Simulation summary

a-InGaZnO4, O atom (bonded to 4 Zn at 1.90 to 2.04 Å), pristine, quenched model 2; r²SCAN with semicore states (remark: such values missed their lab check; a learned potential made the glass); NQCC C_Q for ¹⁷O: 2.34 MHz